cubic perovskite CaNbO3
functional: MACE-MPA-0 (machine-learned potential)
volume per atom: 13.2 Å³ per atom

V2RuPt [Pmmm], 4 + 4 superlattice
functional: r²SCAN
volume per atom: 13.8 Å³ per atom